DFT results

formula; symmetry; case; theory; formation energy of the unrelaxed defect [eV]; Δμ_tot [Bohr magnetons]
Nb4CoSi; P4/mcc, #124; neutral vacant niobium site, Nb-rich chemical potentials; r2SCAN meta-GGA; 3.84; 0.0
Ti3Zn3N; Fd-3m, #227; neutral vacant zinc site, 16c site (0, 0, 0), under Zn-rich conditions; r2SCAN meta-GGA; 1.83; 2.8
CaAl2O4; P21/m, #11; neutral vacant oxygen site, in the oxygen-rich limit, 2e position at fractional coordinates 0.14, 0.25, 0.07; r2SCAN meta-GGA; 7.31; 0.0
WC-type ZrTe; -; neutral vacant zirconium site, Zr-rich chemical potentials; r2SCAN meta-GGA; 2.08; 0.0